r²SCAN-D4//ωB97X-D3(BJ) predicts that the gas-phase dissociative ionization e⁻ + GaMe(NEt2) → Ga(NEt2) + CH3⁺ + 2 e⁻ (remark: not checked against measurements) has a thermochemical onset at 0 K of 11.22 eV.

PBE0-D3(BJ)//ωB97X-D3(BJ) predicts that the gas-phase dissociative ionization e⁻ + acnac → CH3C(O)CHC(CH3)NCH2⁺ + H + 2 e⁻ (parent molecule: the neutral radical of the 4-methylamino-3-penten-2-onato ligand) (remark: not checked against measurements) has a thermochemical onset at 0 K of 9.91 eV.

PBE0-D3(BJ)//ωB97X-D3(BJ) gives the gas-phase ion-pair dissociation e⁻ + BCl(OH) → B(OH)⁺ + Cl⁻ + e⁻ (remark: not checked against measurements) a thermochemical onset at 0 K of 9.37 eV.

PBE0-D3(BJ)//ωB97X-D3(BJ) gives the gas-phase dissociative ionization e⁻ + BH3(OMe2) → BH2(OMe2) + H⁺ + 2 e⁻ (remark: not checked against measurements) a thermochemical onset at 0 K of 17.81 eV.

CCSD(T)//ωB97X-D3(BJ) gives gas-phase OH⁺ formation via e⁻ + TaF(OH) → TaF + OH⁺ + 2e⁻ (remark: not checked against measurements; a ground state's spin is unsure; spin-contaminated) a thermochemical onset at 0 K of 18.32 eV.

ωB97M-V//ωB97X-D3(BJ) gives the gas-phase dipolar dissociation e⁻ + CdCl → Cd⁺ + Cl⁻ + e⁻ (remark: not checked against measurements) a thermochemical onset at 0 K of 7.21 eV.

ωB97M-V//ωB97X-D3(BJ) predicts that the gas-phase dissociative electron attachment e⁻ + AlMe2(NH2) → AlMe2 + NH2⁻ (remark: not checked against measurements) has a thermochemical onset at 0 K of 4.10 eV.

r²SCAN-D4//ωB97X-D3(BJ) gives the gas-phase dissociative ionization e⁻ + 4-MeOC6H4NH2 → C6H6NO⁺ (SMILES Nc1ccc([O])cc1) + CH3 + 2 e⁻ (parent molecule: 4-methoxyaniline) a thermochemical onset at 0 K of 9.30 eV.